O adatom defect in free-standing monolayer WSe2 (2H phase) by dielectric-dependent range-separated hybrid r²SCAN (remark: a charge is only barely stable) -> stable charge state at midgap Fermi level 0.00 e, maximum stable charge state 0.00 e, smallest stable q (signed) -1 e